At the hybrid DFT (HSE06) level, CsBeP (P-6m2) (remark: doubtful: it includes the strain energy of another functional's geometry) shows a ΔEf of -0.38 eV per atom.
At the DFT (PBEsol) level, Ra2CdSeO6 (Fm-3m) shows a ΔEf of -1.71 eV per atom.
At the DFT (r2SCAN) level, InGa2Al2Sb5 (I-4m2) shows a ΔEf of -0.23 eV per atom.
According to DFT (PBEsol), Ca1 Mo2 O8 Pb1 (I-4) has a ΔEf of -2.25 eV per atom.
According to DFT (r2SCAN), RuPt7 (Fm-3m) has a ΔEf of 0.04 eV per atom.
At the MACE-MPA-0 (machine-learned potential) level, C2 Mo3 N3 Ta2 (P-6m2) shows a ΔEf of -0.47 eV per atom.
According to LAK, Ag1 Bi2 In2 Pd1 (F222) (remark: doubtful: it includes the strain energy of another functional's geometry) has a ΔEf of 0.04 eV per atom.
At the PET-OMat-S (machine-learned potential) level, Br2 Cl4 Cs1 In1 Zn1 (C2) shows a ΔEf of -1.42 eV per atom.
According to WC, wurtzite cadmium oxide (P63mc) (optimized starting from the Cmc2_1 phase) has a ΔEf of -1.00 eV per atom. Measurements on CdO (fcc, Fm-3m) find a formation enthalpy of -258.2 kJ/mol (298 K).
At the PET-MAD-S 1.6 (machine-learned potential) level, Ca1 Ga1 N1 (P4/mmm) shows a ΔEf of -0.60 eV per atom.
According to hybrid DFT (HSE06), AgIn5 (P4/mmm) has a ΔEf of 0.00 eV per atom.
At the rVV10 level, Ga1 In1 O3 (Cmc21) shows a ΔEf of -1.77 eV per atom.
According to hybrid DFT (HSE06), WRhPt (Imm2) has a ΔEf of -0.37 eV per atom.
According to MS-PBEl, Co2 Cu1 Hf3 (P4/mmm) has a ΔEf of -0.30 eV per atom.
At the DFT (LDA) level, Se2 Sn1 Sr1 (R-3m) shows a ΔEf of -1.22 eV per atom.
At the DFT (PBEsol) level, Cd1 Se1 Sn1 Te1 (P63mc) (remark: doubtful: it includes the strain energy of another functional's geometry) shows a ΔEf of -0.25 eV per atom.